Q: What does r2SCAN+rVV10//rev-vdW-DF2 give for the SiH2Cl2 adsorbate on a CoSi(100) slab with Co/Si termination and 1.9 preadsorbed C5H5 per nm² (slab area 1.56 × 10⁻¹⁴ cm² per cell) (remark: the same calculation in rev-vdW-DF2 missed its lab check on clean surfaces; the slab's lower magnetic state isn't used)?
A: The adsorption energy (negative if bound) is -2.08 eV.

Task: estimate the optB88-vdW//rev-vdW-DF2 result for the reaction Si3H8* + Cl* → SiH3SiH2SiH2* + HCl* on Si-terminated CoSi2(111) precovered with 9.0 Cl per nm² (slab area 1.12 × 10⁻¹⁴ cm² per cell) (remark: the same calculation in rev-vdW-DF2 missed its lab check on clean surfaces' barriers; the surface itself rearranges; the layer rearranges into a higher form than its reference, and a lower one may exist; the barrier may be too high, as the path starts above the reactants' lowest state; may include a further rebuilding of the surface; a lower path may have been missed; only an estimate, as no saddle converged).
Answer: activation barrier from the separately adsorbed reactants 3.87 eV and reverse activation barrier from the separately adsorbed products 2.95 eV

Task: estimate the rev-vdW-DF2 result for CH2CNH on η2-CuAl(001) with mixed Al/Cu termination (cell axes ordered b < c < a) (remark: this method missed its lab check on binding energies).
Answer: harmonic free energy of adsorption at 10 Pa (200 °C) -1.37 eV, harmonic free energy of adsorption at 10 Pa (300 °C) -1.08 eV and harmonic free energy of adsorption at 10 Pa (400 °C) -0.79 eV

Task: estimate the r2SCAN+rVV10 result for the reaction O-AlMe(OiPr)* + H2 → O-AlH(OiPr)* + CH4 (co-reactant's ligand exchange; following O-H* + AlMe2(OiPr) → O-AlMe(OiPr)* + CH4; the grafted Al is bonded to one O and one OH of the surface) on (101) face of α-cristobalite (SiO2) bearing 4.9 single silanols (≡Si–OH) per square nanometre (simulation box cross-sectional area: 1.63 nm2) (remark: not checked against measurements).
Answer: adsorption energy before reaction (negative if bound) -0.07 eV, reaction energy (from the separated reactants to the separated products) -0.17 eV, reaction energy (from the separated reactants to the adsorbed products, before desorption) -0.36 eV and desorption energy of the gaseous product 0.19 eV

Q: What does harmonic transition-state theory on optB88-vdW//rev-vdW-DF2 give for the reaction Ir(C2H4)* → Ir* + C2H4* on Al/Ir-terminated IrAl(110) precovered with 5.9 AlCl per nm² (slab area 1.02 × 10⁻¹⁴ cm² per cell) (remark: the same calculation in rev-vdW-DF2 missed its lab check on clean surfaces' barriers; the layer rearranges into a higher form than its reference, and a lower one may exist; only an estimate, as no saddle converged)?
A: The log10 of the forward rate constant in s⁻¹ (200 °C) is -9.5, the log10 of the forward rate constant in s⁻¹ (300 °C) is -5.7 and the log10 of the forward rate constant in s⁻¹ (400 °C) is -3.0.

Task: estimate the r2SCAN+rVV10 result for a C atom (in C6H16NSi; bonded to H, N and 2 C; one of 2 alike) of reacted SiH3(NiPr2) (split into C6H16ClNSi (with Cl from the slab, with no bond to the surface) and H (on Ge)) on Si0.5Ge0.5(100)-2×1 with 1 ML of Cl (one on every dimer atom) (adsorbate coverage of 0.82 per nm²) (remark: one random arrangement of the alloy; other products may be lower).
Answer: bond length C-H 1.10 Å, bond length C-N 1.48 Å, bond length C-C 1.53 Å and height above the adsorbate-free surface's top heavy atom 3.8 Å

Q: What does GGA-PBEsol give for diffusion of O along the (11-23)[1-100] symmetric tilt GB in hcp Ru (remark: the same calculation in r2SCAN missed its lab check)?
A: The migration barrier of the interstitial O (along [1-100]) is 0.73 eV and the migration barrier of the interstitial O (along [11-2-2]) is 1.05 eV.

Task: estimate the r2SCAN meta-GGA result for GaAlAs2 (P-4m2) with Se on 1.56% of the As sites (3.4×10²⁰ cm⁻³) (ordered alloy, periodic array of neutral dopants, at the undoped r2SCAN lattice, no spin-orbit coupling) (remark: not checked against measurements).
Answer: band velocity relative to the undoped band's (corrected for the array's band folding, at the Fermi surface) 1, spectral weight kept by the unfolded band (at the Fermi surface) 91 %, share of the band on Se (at the Fermi surface) 2.5 % and share of the band on the replaced atom before doping (at the Fermi surface) 0.6 %

Q: What does r2SCAN ΔSCF on HSE06 geometries give for a Ga atom (bonded to 3 N at 1.93 to 1.97 Å; 1.9 Å from the defect's centre; 1.7 Å into the GaN from the interface at the N face (000-1) of GaN) at an N vacancy (charge +1; 0.9 Å into the GaN from the interface at the N face (000-1) of GaN) in a stack of Al2O3 film on the GaN(0001) substrate (remark: atoms' shifts narrowly missed their lab check; one small model of the interface; the glass has partly ordered)?
A: The core-level Ga 2p binding-energy shift (relative to the mean line inside the GaN without the defect) is 0.47 eV.

Task: estimate the HSE06 hybrid DFT result for Na_i–C_Si in Si-I (total spin moment of 0 μB in the +1 charge state and 1 μB in the 0 charge state) (remark: one charge is never the lowest (negative U); the pair isn't bound at some charges; from an extrapolated curve; such values missed their lab check).
Answer: relaxation energy (charge 0, from the geometry of charge +1) 0.47 eV

Task: estimate the PBEsol at r2SCAN's lattice result for Cl_O–Be_Ga in beta-Ga2O3 (charge +2, at a 4-fold site of Ga and a 3-fold site of O, C1 symmetry, local vibrational mode: the highest of 2) (remark: its lab check passed, but had no case like this; the ground state's spin is unsure).
Answer: harmonic wavenumber 886 cm-1

Q: What does HSE06 hybrid DFT give for Ba on Hf's site next to S on O's site in monoclinic HfO2 (P21/c) (charge -1, spin 1/2, on the O site with 3 Hf at a mean 2.08 Å, about C1 symmetry, nucleus: Hf with 6 O at 2.00 to 2.22 Å and 1 S at 2.51 Å, 2.51 Å from the atom with the most spin) (remark: this charge is never the stable one; the isotropic part lacks core polarization)?
A: The isotropic ¹⁷⁷Hf hyperfine coupling a is -9.06 MHz and the axial ¹⁷⁷Hf hyperfine coupling b (A∥ = a + 2b) is 0.81 MHz.

Task: estimate the HSE06 hybrid DFT result for Ge on Ga's site next to interstitial F in wurtzite GaN (P63mc) (charge +1, spin 1/2, about C1 symmetry, nucleus: Ga with 4 N at 1.94 to 2.00 Å, 1.94 Å from the atom with the most spin) (remark: this charge is never the stable one; the isotropic part lacks core polarization).
Answer: principal ⁶⁹Ga hyperfine value (smallest in size) -73.8 MHz, principal ⁶⁹Ga hyperfine value (middle in size) -75.4 MHz and principal ⁶⁹Ga hyperfine value (largest in size) -80.1 MHz

Q: What does ωB97M-V//r2SCAN+rVV10 give for the reaction Hf(C2H5)4* → Hf vacancy + Hf(C2H5)4(g) at a top Hf atom (originally bonded to 6 F; already out on the surface, 6.3 Å from its lattice site) on HfO2(-111) (monoclinic, fluorinated surface, 18.3 F/nm²) (reconstructed surface, 1.31 nm² cell) (remark: not checked against measurements; includes a rearrangement of the surface; the surface has many rebuilt forms, and lower ones may exist; the surface is metastable, as it has a lower form)?
A: The desorption energy of the etch product is 1.92 eV.

Task: estimate the harmonic transition-state theory on r2SCAN+rVV10//rev-vdW-DF2 result for the reaction N2H4* → 2 NH2* on Mo(321) precovered with 1.2 PhEt per nm² (1.67 nm² cell, PhEt: ethylbenzene) (remark: the same calculation in rev-vdW-DF2 missed its lab check on clean surfaces' barriers).
Answer: log10 of the forward rate constant in s⁻¹ (200 °C) 12.1, log10 of the forward rate constant in s⁻¹ (300 °C) 12.3, log10 of the forward rate constant in s⁻¹ (400 °C) 12.5 and log10 of the backward rate constant in s⁻¹ (300 °C, per site at unit coverages) -22.4

Task: estimate the r2SCAN on HSE06 geometries result for a Cr_La center in A-La2O3 (charge -1, spin 2, about C1 symmetry, nucleus: O with 1 Cr at 2.00 Å and 3 La at 2.34 to 2.49 Å, 2.0 Å from the atom with the most spin, mean of 2 alike).
Answer: quadrupole coupling eQVzz/h of ¹⁷O -1.59 MHz and net spin on the atom (in its Voronoi cell) 0.050 electrons